Crystal & Symmetry & System & experimental value & Method & Remark & Surface energy [J/m²] \\
\hline
CaFeCoAs2 & I-4m2 & (100) surface, 7.8 Å film & - & PW91 & doubtful: it includes the strain energy of another functional's geometry & 1.26 \\
MgSiN$_2$ & P3m1 & (11$\bar{2}$0) surface plane, 9.3 Å film & - & PET-OMAD-S (machine-learned potential) & - & 0.92 \\
3C-Ag & - & (001) surface plane, 8.1 Å film & Ag (Fm-3m): mean surface energy 1.14 J/m² (crystal-vapor) & EAM (force field) & - & 0.94 \\
CaI$_2$ & Pnnm & (001) surface plane, 11.4 Å film & - & PBE & doubtful: it includes the strain energy of another functional's geometry & 0.24 \\
ordered HgS$_{0.8}$Se$_{0.2}$ & I$\bar{4}$m2 & (100) surface plane, 8.4 Å film & - & PBEsol & - & 0.21 \\
ordered Hg$_{0.5}$Cd$_{0.5}$S$_{0.5}$Te$_{0.5}$ & P3m1 & (11$\bar{2}$0) surface plane, 6.5 Å film & - & PBEsol & - & 0.21 \\
KAlF$_4$ & I$\bar{4}$m2 & (100) surface plane, 7.3 Å film & - & PBE+D3(BJ) & - & 0.32 \\
rock-salt SnSe & Fm-3m & (110) surface, 14.7 Å film & - & PBE & doubtful: it includes the strain energy of another functional's geometry & 0.31 \\